Crystal  Symmetry  System  Method  Remark  Result  experiment
(10-10)-oriented CaSnN₂ surface  R-3m, rhombohedral  9.5 Å thick layer  r2SCAN  -  CBM depth below vacuum 4.73 eV  -
Li₂CaAg₂As₂  R-3m, rhombohedral  v_Ag×, 28-atom cell, chemical potentials of the pure elements  r2SCAN  -  E_f 0.28 eV  -
(100)-oriented Ba₂LaRh surface  P4/nmm, tetragonal  8.2 Å thick layer  r2SCAN  doubtful  vacuum work function 2.33 eV  -
Zr₃Ti₄NiSi₈  Pm, monoclinic  -  r2SCAN+SOC  -  average DOS within approximately ±0.4 eV of the Fermi level 0.445 states/eV per atom  -
(101)-oriented V₅Cr₄Zn surface  P4/mmm, tetragonal  11.4 Å thick layer  r2SCAN+rVV10  -  average DOS within approximately ±0.2 eV of the Fermi level 0.945 states/eV per atom  -
In₂Ga₅GeP₂As₆  Amm2, orthorhombic  dopants far apart  SOGGA11  doubtful: it includes the strain energy of another functional's geometry  pairwise interaction energy ΔE_int (positive = repulsive) -0.005 eV  -
CaTl2Br4  C2/m  (100) surface, 12.2 Å film  HSE06  -  ionization potential 6.82 eV  -
24R-silicon carbide  R3m, rhombohedral  -  DD-r2SCANH  -  theoretical widest gap in the density of states around EF 2.974 eV; theoretical HOMO-LUMO energy gap ΔEHL 2.974 eV  band gap 2.73 eV (24R, indirect, exciton energy gap, free-exciton binding energy not added, low temperature, optical absorption and luminescence)
Mn4FeCo3Al4  I4mm  -  r2SCAN  doubtful: it relaxed to a cell whose proportions differ from the given one's by over 8%  total magnetic moment per atom 0.50 μ_B/atom  -
(100)-oriented SrPdAgSi₂ surface  I-4m2, tetragonal  4.3 Å thick layer  vdW-DF3-opt2  -  vacuum work function 3.63 eV  -
Ca₂MnO₃  Immm, orthorhombic  -  MACE-MPA-0 (machine-learned potential)  -  compression modulus 116 GPa  -
SrCuO₂  Cmcm, orthorhombic  Hf_Cu, 1-in-8 replacement  PBEsol  -  average DOS within approximately ±0.4 eV of the Fermi level 0.296 states/eV per atom  -
Hf₄ZnN₃  P6₃/mmc, hexagonal  Co_Zn, 1-in-6 replacement  r2SCAN  -  lattice parameter a 3.203 Å; length of lattice vector c 24.16 Å; average of the 12 shortest interatomic distances from the doping site 2.988 Å; lattice volume change on a per-atom basis -0.802 %  -
ZrCo₄P₂  P4₂/mnm, tetragonal  -  r2SCAN  doubtful; without LO-TO splitting  top zone-centre optical mode 397 cm⁻¹  -
CaMg₄Ge₃  P4/mmm, tetragonal  -  r2SCAN  -  average DOS within approximately ±0.4 eV of the Fermi level 0.156 states/eV per atom  -
Ba3SrRh4Co4Sn8  I4mm  -  HSE06  -  average DOS within approximately ±0.4 eV of the Fermi level 0.544 states/eV per atom; energy relative to the composition-weighted average of BaRhCoSn₂ and SrRhCoSn₂ in their P4/nmm forms 1.255 meV/atom  -